First-principles data

rev-vdW-DF2 gives the band of the O-H stretch of weakly hydrogen-bonded OH bonded to Si (one mode per cell) at the reacting site before the step O-Hf(C5H5)(OH)2* + H2O → O-Hf(OH)3* + CpH (earlier: HfCp(NMe2)3 binds at O-H and loses NMe2 as HNMe2, then H2O replaces the grafted group's NMe2 with OH, releasing HNMe2 (twice)) on (101) surface of α-cristobalite SiO2 with 4.9 Q³ silanols/nm² (1.6 nm² surface cell) an average length of the bonds undergoing the stretching vibration of 0.984 angstrom. r2SCAN gives an yttrium vacancy in cubic Y2O3 in Ia-3 (6-fold O-coordinated Y site, mean distance 2.28 Å, total magnetic moment 1 μB for q = 0 and 0 μB for q = -1) (remark: one charge is never the lowest (negative U); such energies were too low in their lab check) a vertical PL energy, conduction band electron captured by the defect at q = 0 of 2.01 eV and an E_opt (vertical), electron photoionization to the conduction band from charge -1 of 4.46 eV.